Calculated properties

Within r2SCAN+rVV10 with HSE06 band edges, a LiTa₃O₈ (110)/Cs₂PbCl₆ (110) junction is found to have a valence offset (film less substrate) of -0.78 eV and a conduction offset (film less substrate) of 1.70 eV. Within r²SCAN, the 4H-SiC (0001)–Nb₄N₅ interface is found to have an interface energy of 0.47 J/m².